Computed values

Crystal	Case	Functional	Remark	Result
α-cristobalite SiO2(101) slab terminated by 4.9 single Si–OH groups per nm² of surface	etch step (*O)2TiF2 + H2O(g) → (*O)TiF2(OH) + *OH (H2O breaking the Ti-O back bond; once the site has reacted with 1 HF; Ti in place of the reacting Si atom; the site also has a dative bond to *OH), 1.63 nm² supercell	HSE06-D3(BJ)//r2SCAN+rVV10	-	theoretical band gap of the thin slab before the reaction step, including surface states 6.01 eV; E_HOMO (slab, before reaction, vs. vacuum) -9.24 eV; lowest unoccupied orbital energy of the initial slab on the absolute vacuum scale -3.23 eV; theoretical E_gap (thin slab, incl. surface states, products adsorbed) 5.34 eV
(2×1)-reconstructed Si(100) surface with each dimer atom capped by a single F	etch step (*Si)2(*SiF)SiF + MeOH(g) → (*Si)2(*SiF)Si(OCH3) + HF(g) (MeOH replacing F), 1.18 nm² supercell	HSE06-D3(BJ)//r2SCAN+rVV10	its k-points omit Γ, so the gap may be too wide	theoretical band gap of the thin slab before the reaction step, including surface states 1.88 eV; E_HOMO (slab, before reaction, vs. vacuum) -7.13 eV; lowest unoccupied orbital energy of the initial slab on the absolute vacuum scale -5.25 eV; theoretical electronic gap of the thin slab model at the TS geometry, counting surface states 1.88 eV; theoretical HOMO–LUMO gap of the thin slab after the step (including surface states, any gaseous product removed) 1.88 eV; top of the slab's occupied states relative to vacuum at the end of the step, with any evolved gas removed -6.63 eV